DFT results

According to r2SCAN, the recoil ejection of F from the surface of H-terminated Si0.5Ge0.5(100)-(2×1) (one H per dimer atom) after addition of 0.8 HF per nm² (F atom 0.76 Å below the topmost atom, with 1 F-Si bond to the surface, recoil along the outward surface normal, 1.22 nm² cell, 0 K) (remark: not checked against measurements) has an unrelaxed binding energy of F (cost of removal as a neutral atom, all atoms fixed) of 5.97 eV. At the PBEsol on rescaled r2SCAN geometries (VASP) level, titanium on a gallium site at an antiphase domain boundary lying on (110) in gallium arsenide (GaAs) (space group F-43m) (after in-plane sliding from the ideal configuration, defect charge +1, with respect to the same defect in the bulk) (remark: not checked against measurements) shows an E_site at d = 0.9 Å from the fault center (neighbors: 1 Ga, 3 As) of 0.629 eV and a segregation energy at a site with 4 arsenic neighbours, 3.0 Å from the fault centre of -0.030 eV. At the ωB97M-V//ωB97X-D3(BJ) level, gaseous Te(iPr)F (name: fluoro(isopropyl)tellurium) shows a contribution of tellurium 5p atomic orbitals to the molecular orbital that loses an electron on vertical ionization of 90 %, a contribution of fluorine 2p atomic orbitals to the molecular orbital that loses an electron on vertical ionization of 6 % and a r_rms (ionized orbital, vertical ionization) of 1.6 Å. At the r2SCAN level, a Ga atom (bonded to 4 O; 3.65 Å from the defect) at an O vacancy (charge +2; the missing O was bonded to 1 In and 2 Ga; nearest metals In at 2.0 Å, Ga at 2.7 Å, Ga at 3.0 Å, Ga at 3.2 Å and Ga at 3.7 Å) in low-density amorphous InGaZnO4 (4.75 g/cm³) (remark: not checked against measurements; a learned potential made the glass; includes a lasting rearrangement of the glass; without the cell's charged background, about 0.2 eV higher per unit of positive charge; with the core hole its sign may differ) shows a Ga 1s XPS binding energy shift (initial-state approximation) referenced to the mean of all Ga sites in the defect-free film of 0.24 eV and a defect-induced initial-state shift in the Ga 1s binding energy of the same atom of -0.13 eV. At the RPBE-D3//r2SCAN+rVV10 level, SiH2Cl2 on 4H-SiC(0001) terminated by one OH group per surface Si atom (associative (non-dissociative) adsorption at 1.02 nm⁻²) (remark: not checked against measurements; an idealized termination) shows an adsorption energy (negative if bound) of -0.30 eV. At the DD-r2SCAN level, iron on a lattice site (Fe_C) in carbon (C) (space group Fd-3m) (μ_tot(q = 0) = 0 μB, μ_tot(q = -1) = 1 μB) shows a generalised configuration coordinate offset ΔQ between the 0 and -1 charge states of 0.84 amu^½ Å and a peak atomic displacement for the 0/-1 charge-state pair of 0.11 Å. According to r2SCAN+rVV10 on r2SCAN geometries, an additional potassium atom in the amorphous TiO2 matrix (defect charge +1, EF at mid-gap, mean over cells (lowest-energy site in each)) (remark: not checked against measurements; a learned potential made the glass) has an E_sol (ref. bulk K) of -3.60 eV and a dissolution energy with respect to a free K atom of -4.52 eV. According to HSE06 (partly with r2SCAN force constants) + T-matrix and Boltzmann transport, carbon on the gallium site (C_Ga) in gallium phosphide (GaP) (1E20 defects/cm3 of charge -1, C relaxes away from the ideal site, phonon scattering by carriers not included) (remark: the same calculation in r2SCAN missed its lab check on dopants that give free carriers; the defect's scattering is probably a little low; from a small supercell, whose images affect the defect strongly) has a kL (T = 200 K) of 59.6 W m⁻¹ K⁻¹, a kL (T = 400 K) of 34.1 W m⁻¹ K⁻¹ and a kL (T = 600 K) of 24.9 W m⁻¹ K⁻¹. At the harmonic transition-state theory on rev-vdW-DF2 level, the reaction CH3CH(CH3)O* + NH3* → CH3CH(CH3)OH* + NH2* on N/Ti-terminated TiN(100) (remark: this method missed its lab check on barriers; the saddle has no imaginary mode on a rigid slab) shows a base-10 logarithm of the per-site forward rate constant in s⁻¹ at 200 °C and unit coverages of 2.5, a base-10 logarithm of the per-site forward rate constant in s⁻¹ at 300 °C and unit coverages of 4.4 and a base-10 logarithm of the per-site forward rate constant in s⁻¹ at 400 °C and unit coverages of 5.8. According to HISS, a missing O atom near the interface of Al2O3 on In0.5Ga0.5As(001) terminated by cations (4.5 Å into the amorphous Al2O3 from interface 2, the lower cation-terminated (001) face of In0.5Ga0.5As against Al2O3, at a site bonded to 3 Al) (remark: one site in one model; shallow levels aren't counted; a lower structure may be missing) has a charge state stable throughout the band gap of In0.5Ga0.5As of 2 e. At the RPBE level, tetragonal tin monophosphide (remark: not checked against measurements) shows an areal ballistic conductance for transport normal to the (001) plane of 0.204 ×10¹⁵ S/m², an areal ballistic conductance for transport normal to the (100) plane of 0.759 ×10¹⁵ S/m², an areal ballistic conductance for transport normal to the (110) plane of 0.655 ×10¹⁵ S/m², an areal ballistic conductance for transport normal to the (101) plane of 0.646 ×10¹⁵ S/m², an areal ballistic conductance for transport normal to the (111) plane of 0.611 ×10¹⁵ S/m² and an orientation-averaged ballistic conductance per unit area of 0.577 ×10¹⁵ S/m². According to ωB97M-V/SMD//B3LYP-D4 with no outer waters, the [Sr(H2O)9]2+ cation in aqueous media (tricapped trigonal prismatic, singlet) has an IAO partial charge of Sr of 1.78 e, an average IAO charge per water ligand of 0.02 e and a highest IAO charge on any H atom of 0.421 e.